First-principles data

## α-cristobalite SiO2(101) slab with single (Q3) silanols at a coverage of 4.9 nm⁻², O atom (in CH3O3S; bonded to S, and to Si of the surface) of the adsorbed product of the step OH* + MeSO3H → O3SMe* + H2O, coverage 0.61 per nm²
HSE06 ΔSCF on r²SCAN+rVV10 geometries results
remark: its lab check passed, but had no case like this; the product may have lower forms
core-level O 1s binding energy (from the vacuum level of the adsorbate-free surface, calibrated to one measured line): 539.30 eV
core-level O 1s binding-energy shift (relative to the substrate's own line): 1.35 eV

## θ-aluminum oxide in C2/m, N on the O site, charge +2, spin 1/2, on the O site with 3 Al at a mean 1.83 Å, about C1 symmetry, nucleus: O with 3 Al at 1.76 to 1.87 Å, 2.56 Å from the atom with the most spin
r²SCAN on HSE06 geometries results
quadrupole coupling eQVzz/h of ¹⁷O: 2.80 MHz
net spin on the atom (in its Voronoi cell): 0.029 electrons

## Ru(0001) slab with an ordered (2×2) overlayer of O adatoms in threefold hcp positions (¼ monolayer), F atom (bonded to N; one of 3 alike) of intact adsorbed NF3, coverage 0.99 per nm²
r²SCAN ΔSCF on r²SCAN+rVV10 geometries results
remark: its lab check passed, but had no case like this; at best metastable, as a reacted form is lower
core-level F 1s binding energy (from the Fermi level, calibrated to one measured line): 686.21 eV

## gas-phase dissociation InMe2(OSiH3)⁻ → InMe(OSiH3)⁻ + CH3
ωB97M-V//ωB97X-D3(BJ) results
remark: not checked against measurements
dissociation energy at 0 K: 1.40 eV

## bare TiN(100), MoF6 adsorbed on a full inhibitor layer of acetylacetone (enol) (bound by Hacac → C5H7O2* + ½ H2; 3.4 per nm²), 1.78 nm² cell, gas at 10 Pa
transition-state theory on optB88-vdW//r²SCAN+rVV10 results
remark: not checked against measurements; each molecule is taken to wait as the bound ion; its electronic state is in doubt; the adsorbed precursor is ionized, so this holds only at about one per cell; with estimated vibrations
log10 of the equilibrium fractional coverage by the intact molecule, ignoring reactions (400 °C): 0.0

## gas-phase ion-pair formation e⁻ + Hf(NMe2)2(OH) → Hf(NMe2)(OH)⁺ + NMe2⁻ + e⁻
PBE0-D3(BJ)//ωB97X-D3(BJ) results
remark: not checked against measurements
thermochemical threshold energy at 0 K: 9.27 eV

## amorphous form of InGaZnO4, O atom (of a hydroxyl; neighbours In at 2.24 Å (which has 5 O), In at 2.28 Å (6 O), In at 2.40 Å (5 O); H at 0.973 Å; 0.97 Å from the defect) at interstitial H (charge -1; as a hydroxyl; nearest metals Zn at 2.4 Å, Zn at 2.6 Å, In at 2.8 Å, In at 2.8 Å and In at 2.9 Å)
HSE06 ΔSCF on r²SCAN geometries results
remark: a learned potential made the glass; it may ionize in a larger cell; metals trap two of the electrons, and in HSE06 such forms are almost never as stable as charge +1; without the cell's charged background, about 0.2 eV higher per unit of positive charge
core-level O 1s binding-energy shift (relative to its element's mean in the defect-free film): 0.77 eV

## β-silicon nitride, Ge–O defect pair (Ge_{Si}–O_{N}), charge 0, spin 1/2, on the N site with 3 Si at a mean 1.73 Å, about Cs symmetry, nucleus: Si with 4 N at 1.71 to 1.74 Å, 2.9 Å from the atom with the most spin, mean of 2 alike
r²SCAN on HSE06 geometries results
remark: this charge is never the stable one
net spin on the atom (in its Voronoi cell): 0.001 electrons

## atomic O adlayer on Ir(211), 1.09 nm² cell
rev-vdW-DF2 results
remark: the surface itself rearranges
mean formation energy per adsorbate (18.3 per nm², against O2(g)): -1.27 eV

## O_Se in the top Se plane paired with the nearest-site O_Se in the bottom plane of free-standing ML 2H-WSe2
r²SCAN+rVV10 results
remark: a lower bound, as the guest's own compounds aren't counted; not checked against measurements
formation energy when neutral (W-rich, with O from O2 gas): -5.37 eV
formation energy when neutral (Se-rich, with O from O2 gas): -3.75 eV

## nickel monosilicide in Pnma, free-standing 1.17 nm thick (010) film, 7 atomic layers, with 3.5 O atoms/nm² adsorbed in an ordered layer on the top face
RPBE on rescaled r²SCAN geometries results
remark: not checked against measurements
adsorption energy per O atom (against ½ O2, negative if bound, without zero-point energy): -3.24 eV

## breaking of the Si–Ge bond in the SiGe model compound SiH2(GeH3)-GeH3 by the HO2⁻ ion (its O–O bond remaining unbroken) under aqueous conditions, 3 further explicit waters, etchant at 1 mol/L, associative path
ωB97M-V/SMD//B3LYP-D4 results
remark: this method missed its lab check; ωB97M-V's barriers for Ge and SiGe are far above those from measured etch rates
Gibbs energy barrier at 25 °C (largest rise from the reactants or any minimum reached first): 36.7 kJ/mol
log10 of the Eyring rate per bond in s⁻¹ (25 °C, 1 mol/L of etchant): 6.4
log10 of the second-order Eyring rate constant per bond in L mol⁻¹ s⁻¹ (25 °C, dilute limit): 6.4

## surface step CH3OH* + Cl* → CH3O* + HCl* on the (0001) face of cobalt
harmonic transition-state theory on RPBE//rev-vdW-DF2 results
log10 of the forward rate constant in s⁻¹ (200 °C, per site at unit coverages): 0.7
log10 of the forward rate constant in s⁻¹ (300 °C, per site at unit coverages): 2.9
log10 of the forward rate constant in s⁻¹ (400 °C, per site at unit coverages): 4.5
log10 of the backward rate constant in s⁻¹ (300 °C, per site at unit coverages): 10.2

## HNMe2 adsorbed on bare AlN(10-10), coverage 1.08 per nm², intact
RPBE-D3//r²SCAN+rVV10 results
remark: not checked against measurements
adsorption energy (negative if bound): -2.07 eV

## aqueous cleavage of the Si-O bond of Si(OH)2-O in the ring Si(OH)2O(SiH2O) (a cluster model of strained SiO2) by HF with H3O⁺, 3 further explicit waters, etchant at 1 mol/L, its parts already together, an alternative to the lowest path found, associative path
ωB97M-V/C-PCM//B3LYP-D4 results
remark: this method missed its lab check; a structure keeps a stray imaginary mode
Gibbs energy barrier at 25 °C (largest rise from the reactants or any minimum reached first): 46.9 kJ/mol

## KAu3Sn3 in Pmmn, r2SCAN structure, axes a < b < c
PBEsol results
product ρλ of resistivity and mean free path (constant mean free path, along a): 18.3 ×10⁻¹⁶ Ω m²
product ρλ of resistivity and mean free path (constant mean free path, along b): 27.1 ×10⁻¹⁶ Ω m²
product ρλ of resistivity and mean free path (constant mean free path, along c): 18.5 ×10⁻¹⁶ Ω m²
product ρλ of resistivity and mean free path (constant mean free path, from the conductivity's mean over directions): 20.6 ×10⁻¹⁶ Ω m²